According to r2SCAN meta-GGA, Sb substituting for Al at the Al core of a 90° Shockley partial in AlSb (F-43m) (Burgers vector 1/6⟨112⟩, line along ⟨110⟩, glide plane (111), core structure: glide set, with the double-period reconstruction, one defect per 17.5 Å of line) has a Sb nearest-neighbour distance at the dislocation core (q = +1) of 2.77 Å, a Löwdin atomic charge of Sb at the dislocation core (defect charge state +1) of 0.14 e, a local magnetic moment of Sb at the dislocation core, charge state +1 (Hirshfeld partitioning) of 0.18 Bohr magnetons, a distance from the dislocation core center to the most stable site, q = +1 of 3.0 Å and a percentage excess in Voronoi volume, in the pristine core, at its preferred site in charge state +1 of 0.2 %.

According to r2SCAN meta-GGA, antimony on the phosphorus sublattice at the In-core 30° Shockley partial dislocation in InP (F-43m) (Burgers vector 1/6⟨112⟩, line along ⟨110⟩, glide plane (111), core structure: glide set, with its core atoms paired along the line, one defect per 16.7 Å of line) has a shortest interatomic distance from Sb in the bulk crystal (charge state 0) of 2.75 Å, a Löwdin partial charge of Sb in the bulk for the 0 charge state of -0.02 e and a relaxation volume in the bulk, charge state 0 of 16.2 Å³.